Simulation summary

compound & method & remark & valence band discontinuity ΔE$_v$ (positive if higher in the film) [eV] & conduction band discontinuity ΔE$_c$ (positive if higher in the film) [eV] \\
\hline
Cmc2$_1$ Si$_2$N$_2$O(110)/R$\bar{3}$c LaAlO$_3$(0001) heterojunction & r2SCAN+rVV10 with HSE06 band edges & - & 2.05 & 3.46 \\
P$\bar{4}$m2 HgCdTe$_2$(001) [zincblende (100)]/Pm$\bar{3}$m SrZrO$_3$(100) heterojunction & r2SCAN+rVV10 with HSE06 band edges & - & 1.58 & -2.84 \\
P$\bar{3}$m1 Pr$_2$O$_3$(0001)/P4$_2$/mnm SnO$_2$(100) heterojunction, fit 3 & r2SCAN+rVV10 with HSE06 band edges & 4f levels left out & 0.539 & 2.88 \\
Fm$\bar{3}$m Na$_2$Se(110)/F$\bar{4}$3m GaAs(110) heterojunction & r2SCAN+rVV10 with HSE06 band edges & - & -1.69 & -0.0528 \\
Fm$\bar{3}$m LiBr(100)/R3m MoS$_2$(0001) heterojunction & r2SCAN+rVV10 with HSE06 band edges & - & -1.53 & 3.19 \\
Fm-3m NaI(100) on I4/mmm Ca4Sb2O(001) & r2SCAN+rVV10 with HSE06 band edges & - & -2.16 & 0.942 \\
R-3m Bi2Te2S(0001) on Fd-3m Si(110), fit 2 & r2SCAN+rVV10 with HSE06 band edges & - & 0.00279 & -0.879 \\
Pnma SrY$_2$O$_4$(001)/F$\bar{4}$3m ZnTe(110) heterojunction & r2SCAN+rVV10 with HSE06 band edges & - & -2.11 & 1.16 \\